Computed values

Compound & System & Functional & Bader charge of C (one atom 2.0 Å from the defect's centre) [e] & Bader charge of C (mean over 2 atoms 2.2 Å from the defect's centre) [e] & Bader charge of C (one atom 2.3 Å from the defect's centre) [e] & Bader charge of Si (one atom 2.9 Å from the defect's centre) [e] & Bader charge of Si (mean over 2 atoms 3.1 Å from the defect's centre) [e] & Bader charge of Si (mean over 2 atoms 3.2 Å from the defect's centre) [e] \\
\hline
4H-silicon carbide & Al_Si-Fᵢ pair, 4H host, defect of charge 0 at the Si site having 4 C atoms between 1.88 and 1.89 Å away & r2SCAN & -2.77 & -2.80 & -1.52 & 2.74 & 2.75 & 2.75 \\